At the transition-state theory on RPBE//r2SCAN+rVV10 level, the reaction H* + H* → H2(g) (recombinative desorption) at neighbouring atoms of two dimers in one row (Si-H and Si-H) on Si(001)-2x1:H (2.36 nm² supercell) (remark: r2SCAN+rVV10 missed its lab check on barriers) shows a log10[k(400 °C)/s⁻¹] of -1.6, a log10[k(600 °C)/s⁻¹] of 2.0, a log10[k(800 °C)/s⁻¹] of 4.3 and a log10[k(1000 °C)/s⁻¹] of 5.9.